Computed values

B3LYP-D4/C-PCM predicts that silicon oxidation by aqueous H₂SO₅ in the cluster approximation (Si-Si bond of SiH(OH)₂-SiH₃) (3 more explicit waters, c(etchant) = 1 mol/L, etchant preassembled, oxidation in one step) (remark: this method missed its lab check) has a Gibbs energy rise at 25 °C (between the two points that set ωB97M-V's barrier) of 76.9 kJ/mol. r2SCAN+rVV10 gives Sc/F co-substituted polar orthorhombic Hf₀.₅Zr₀.₅O₂, Sc at 3.12% of the cation sublattice and F at 1.56% of the anion sublattice (zero pressure, one Zr₁₆Hf₁₅ScO₆₃F SQS) a volume per cation site of 33.50 Å³ and a mean polar displacement of the anions from their fluorite sites of 0.287 Å. DFT-HSE06 predicts that hydrogen interstitial close to the amorphous ZrO₂/amorphous Al₂O₃ interface (0.3 Å from interface 2 in a-Al₂O₃, bonded to 1 O for q = +1 and to 2 Zr for q = -1, EF at the VBM of a-ZrO₂, relative to H₂ molecules) (remark: one site in one model; the H stays a proton, with its electrons on the stack's own atoms; not checked against measurements) has a formation energy (charge 0) of 1.75 eV. r2SCAN ΔSCF on r2SCAN+rVV10 geometries gives a Ga atom (bonded to 3 C, and to O of the surface) of intact adsorbed GaMe3 on AlN(101̄0) with one OH adsorbed at each top-layer Al site and one H at each top-layer N site (coverage = 1.08/nm2) (remark: not checked against measurements; the surface is metastable, as it has a lower form) a core-level Ga 2p3/2 binding-energy shift (relative to Ga bonded to 3 C in gaseous GaMe3) of -2.14 eV, an initial-state part of the Ga 2p3/2 shift (relative to Ga bonded to 3 C in gaseous GaMe3) of -1.11 eV and a final-state (screening) part of the Ga 2p3/2 shift (relative to Ga bonded to 3 C in gaseous GaMe3) of -1.03 eV. LAK ΔSCF on r2SCAN geometries predicts that a Zn atom (with a share of the trapped electrons; neighbours O at 1.93, 1.95 and 2.47 Å; nearest metal Zn at 2.51 Å; 1.41 Å from the defect) at an O vacancy (charge 0; the missing O was bonded to 1 Ga and 3 Zn; nearest metals Zn at 1.4 Å, Zn at 1.8 Å, Zn at 1.8 Å, Ga at 3.2 Å and Zn at 3.2 Å) in amorphous gallium zinc oxide with an atomic Ga:Zn ratio of 1:2 (remark: not checked against measurements; a learned potential made the glass; includes a lasting rearrangement of the glass) has a core-level Zn 2p binding-energy shift (relative to its element's mean in the defect-free film) of -0.11 eV. HSE06 on r2SCAN geometries gives an O atom (bonded to 1 Ga and 3 Zn; 2.69 Å from the defect) at an O vacancy (charge +2; the missing O was bonded to 1 Ga and 2 Zn; nearest metals Ga at 2.4 Å, Zn at 2.7 Å, Zn at 2.7 Å, Zn at 2.7 Å and Zn at 2.8 Å) in amorphous Ga-Zn oxide (Ga:Zn = 1:5) (remark: such values missed their lab check; a learned potential made the glass) a quadrupole coupling C_Q of ¹⁷O of -2.58 MHz. DFT-r2SCAN predicts that Bi at the Cu(111)/B1-TaN(111) CSL interface (Ta termination) (area per solute 0.72 nm², supercell with 13:9 surface cells, rotation angle 13.9°, in-plane strains in TaN of -2.3% and -2.3%) (remark: this method missed its lab check; an idealized interface, with no sites tried inside the TaN; the partner has distorted; the conductor would break within itself first) has a Rice-Wang change in the work of separation per solute atom (negative if embrittling) (solute on the TaN fracture surface) of -3.69 eV and a change in the work of separation per area (solute on the TaN fracture surface) of -0.82 J/m². rev-vdW-DF2 gives the reaction Mo(C6H6)2* → Mo(cyclo[CCHCHCHCHCH])(C6H6)* + H* on Mo(110) precovered with 9.1 CO per nm² (1.75 nm² cell) (remark: this method missed its lab check on clean surfaces' barriers; the barrier may be too low, as DFT didn't follow the whole path; any barrier to entering the layer is left out; DFT didn't follow the whole path) an energy of the transition state relative to the gas-phase reactant of -1.40 eV. r2SCAN+rVV10 predicts that Ag/Ru(0001) (single adatom, B step, triangular microfacet) (remark: this method missed its lab check on metal adatoms; the slab's magnetism may be an artefact) has an adsorption energy at the step's foot, from the free atom (negative if bound) of -3.395 eV. DFT-r2SCAN gives an H atom (of a hydroxyl; nearest O at 0.963 and 2.44 Å; its O has Ga at 1.91 Å (which has 3 O), Ga at 2.00 Å (5 O)) at interstitial H (charge -1; as a hydroxyl; nearest metals Ga at 2.5 Å, Ga at 2.6 Å, Ga at 3.1 Å, Ga at 3.1 Å and Ga at 3.2 Å) in amorphous form of Ga₂O₃ (remark: such values missed their lab check, which had only other elements; a learned potential made the glass; metals trap two of the electrons; includes a lasting rearrangement of the glass) a quadrupole coupling C_Q of ²H of 0.306 MHz and a field-gradient asymmetry η of 0.04. DFT-PBEsol predicts that perovskite-type BaTiO₃ in which calcium replaces 1 of the barium atoms and zirconium replaces 1 of the titanium atoms in 8 formula units (single SQS, zero stress, space group R3m, pseudocubic axes a ≤ b ≤ c) (remark: the same calculation in r2SCAN+rVV10 missed its lab check; the cell is polar, so this may be a frozen ferroelectric's response) has a soft-mode frequency along a of 59 cm-1, a soft-mode frequency along b of 59 cm-1, a soft-mode frequency along c of 59 cm-1, a soft-mode share of the ionic permittivity along a of 0.31, a soft-mode share of the ionic permittivity along b of 0.31 and a soft-mode share of the ionic permittivity along c of 0.31. HSE06 ΔSCF on r2SCAN+rVV10 geometries predicts that a Cl atom (in Cl3Ta; bonded to Ta; accepting an H bond from O; Cl-Ta 2.33 Å; one of 2 alike) of the adsorbed product of the step O-H* + O-TaCl4* → (O)2TaCl3* + HCl (earlier: TaCl5 binds at O-H and loses Cl as HCl) on a-SiO₂ (4.1 OH/nm²) (coverage = 0.69/nm2) (remark: not checked against measurements; one small patch, and a learned potential made the glass; the surface is metastable, as it has a lower form; the product may have lower forms) has a core-level Cl 2p3/2 binding-energy shift (relative to Cl bonded to Ta in gaseous TaCl5, a mean over 5 such atoms) of -0.44 eV. r2SCAN+rVV10 gives the band of the Hf-O stretch of O bonded to Ga and Hf (mixed with the Ga-O stretch of O bonded to Ga and Hf; one mode per cell) at the reacting site after the step O-H* + HfCl4 → O-HfCl3* + HCl on amorphous InGaZnO₄ with a surface OH density of 6.9 nm⁻² (cell area 1.2 nm²) (remark: such values missed their lab check in r2SCAN+rVV10; one small patch, and a learned potential made the glass; the product may have lower forms) a harmonic wavenumber of 832 cm-1 and a harmonic wavenumber with D in place of H of 837 cm-1. RPBE//rev-vdW-DF2 gives N₂H₄ adsorbed on the Ir(211) surface with 1.6 preadsorbed EtCp ligands per nm² (surface cell area 1.82 nm²) (remark: the same calculation in rev-vdW-DF2 missed its lab check on clean surfaces) an adsorption energy (negative if bound) of -0.73 eV. HISS predicts that a V_O carrying 2 extra H atoms near the SiO₂ interface with the polar faces of GaN (0.7 Å into amorphous SiO₂ from interface 1 (Ga face, (0001), of GaN)) (remark: one site in one model; the passivant doesn't stay bonded at the defect; not checked against measurements) has a binding energy (positive if bound) relative to 2 free H atoms (Fermi level at the VBM of GaN) of 7.91 eV. ωB97X-D3(BJ) gives the abstraction saddle point of the gas-phase reaction AlF₃ + GeH₃ → AlF₂ + GeH₃F (on the doublet surface) a Al-F distance (breaking bond) of 1.88 Å, a Al-F Mayer bond order (breaking bond) of 0.48, a Ge-F distance (forming bond) of 1.87 Å and a Ge-F Mayer bond order (forming bond) of 0.57. DFT-HSE06 gives Si on Hf's site near the interface of monoclinic HfO2(001) on amorphous SiO2 (5.8 Å into the monoclinic HfO2 from interface 1, at a site bonded to 7 O) (remark: one site in one model) a net spin moment (charge state +2) of 0.00 μB, a length of the Si atom's shortest bond, to O (charge state +2) of 1.683 Å and an intrinsic atomic orbital (IAO) charge of the Si atom (charge state +2) of 1.68 e. r2SCAN-D4/SMD//B3LYP-D4 predicts that the aqueous oxidation of the SiH₂-Si back bond at an edge site of an H-capped Si10 cluster modelling silicon (100), by peracetic acid with HF (3 additional explicit water molecules, 1 M preassociated etchant, stepwise oxidation) (remark: this method missed its lab check) has a Gibbs energy of the reactant complex relative to the separated reactants (25 °C) of 27.4 kJ/mol, a Gibbs energy of the first transition state relative to the separated reactants (Si-O forms, 25 °C) of 110.1 kJ/mol, a Gibbs energy of the intermediate relative to the separated reactants (adduct, 25 °C) of 93.4 kJ/mol, a Gibbs energy of the second transition state relative to the separated reactants (Si-O forms, Si-Si breaks and O-O breaks, 25 °C) of 90.3 kJ/mol and a Gibbs energy of the product complex relative to the separated reactants (25 °C) of -427.4 kJ/mol. r2SCAN+rVV10 predicts that the removal of one surface atom as H2O(g) on a-Si₂N₂O with NH₂, OH and NH at 1.7, 3.4 and 3.4 per nm² respectively, after adsorption of 6.8 HF per nm² (1.18 nm² surface cell) (remark: not checked against measurements; a rebuilt layer, which a real surface needn't reach; an upper bound; one patch of a glass that a learned potential made; the starting surface has a lower form) has a removal energy (at the easiest site found, with any ligands taken from the surface) of 1.29 eV. r2SCAN on r2SCAN+rVV10 geometries gives one NH3 molecule in silicon-rich amorphous SiN:H containing 13 at.% hydrogen (modeled as Si₅₂N₅₆H₁₆) (energetically preferred site in one glass model, centered 2.41 Å from the nearest atom of the unperturbed network, closest approach H–H at 2.11 Å) (remark: not checked against measurements; the glass is a bond-switching model; for the intact gas, which may also react with the glass) a solution energy (from the free gas, negative if bound) of -0.17 eV. DFT-PBEsol gives the band of the bend of OH bonded to two Al (the 2nd highest in wavenumber of 3 such; 2 modes per cell) at the reacting site before the step O-H* + SiPh(OMe)3 → O-SiPh(OMe)2* + MeOH on hydroxylated α-Al₂O₃(0001) surface with 15.3 bridging OH groups per nm² (cell area 1.4 nm²) (remark: not checked against measurements; less sure, as it couples to atoms that were held) an infrared intensity (per cell, field normal to the surface) of 5.7 km/mol. DD-RSH-CAM predicts that Cd substituting for Bi (CdBi) in rhombohedral Bi₂Te₃ in R3̄m, no. 166 has a distance from the Cd atom to its nearest neighbour, Te (charge -1) of 2.94 Å and a displacement of the Cd atom from the lattice site (charge -1) of 0.20 Å. DFT-r2SCAN gives Pd substituting for C (PdC) in 4H-SiC in P6₃mc, no. 186 (4H, hexagonal carbon site, neutral charge state) a distance from Pd to Si (the 3 nearest Si) of 2.25 Å, a stretching force constant between Pd and Si (the 3 nearest Si) of 11.2 eV/Å², a distance from Pd to Si (the 4th nearest Si) of 2.28 Å and a stretching force constant between Pd and Si (the 4th nearest Si) of 10.8 eV/Å². RPBE gives a single Co adatom at a close-packed step of Pt(100) (remark: the same calculation in r2SCAN+rVV10 missed its lab check on barriers) a hopping barrier on the upper terrace of 0.959 eV, a hopping barrier along the step's foot of 0.695 eV, a barrier for descending the step by a hop, from its upper edge of 0.956 eV, a Ehrlich-Schwoebel barrier by a hop (descent saddle less terrace saddle) of 0.098 eV, a barrier for descending the step by exchange, from its upper edge of 0.636 eV and a Ehrlich-Schwoebel barrier by exchange (descent saddle less terrace saddle) of -0.222 eV.